Computed values

HSE06 on r2SCAN geometries run on reduced-density amorphous InGaZnO4 (ρ = 4.75 g cm⁻³), In atom (bonded to 5 O; 3.73 Å from the defect) at interstitial H (charge -1; as H on metal; nearest metals Ga at 1.6 Å, In at 2.6 Å, Zn at 2.7 Å, In at 3.4 Å and Ga at 3.6 Å) (remark: such values missed their lab check, which had only other elements; a learned potential made the glass; usually not the lowest form at this charge) finished: ¹¹⁵In quadrupolar coupling constant C_Q = -171 MHz